formula, symmetry, case, functional, result, experiment
BO4V, "I-4, tetragonal", -, r2SCAN+U, shear modulus 25 GPa; Young's modulus 54 GPa, -
InO14Pb3Ru4, "C2, monoclinic", (001) face, r²SCAN, surface energy 1.02 J/m², -
Ba2Ge5Si3O18, P-6, -, HSE, calculated least direct gap 5.48 eV; calculated band gap with spin-orbit coupling 5.28 eV, -
Cr2NiTe3, "R-3c, rhombohedral", -, r²SCAN, net magnetic moment 1.00 μB per atom, -
FeNZr3, "Cmcm, orthorhombic", (130) face, r²SCAN, work function 3.75 eV, -
Ga3Ni4Y2, "Cmce, orthorhombic", -, r²SCAN, density 7.41 g/cm³; energy above competing phases 50 meV/atom; cohesive energy 4.48 eV/atom; states at Fermi level 0.55 per eV per atom, -
AlCuMn2O6, "C2/c, monoclinic", -, r2SCAN+U, volume 10.7 Å³ per atom, -
As2NaSi5, "C2/m, monoclinic", -, r²SCAN, formation energy -0.18 eV per atom, -
C8Hf9O2, "R-3m, rhombohedral", -, r2SCAN+rVV10, net magnetic moment 0.00 μB per atom, -
Hf3Li4Mg24O40Zn8, "P1, triclinic", -, r²SCAN, bulk modulus 154 GPa, -
LuMg2O6Sb, "R-3, rhombohedral", -, r²SCAN, net magnetic moment 0.00 μB per atom, -
parakeldyshite (Na2O7Si2Zr), "P-1, triclinic", -, r²SCAN, formation energy -3.00 eV per atom, formation enthalpy -865.93 kcal/mol (298 K)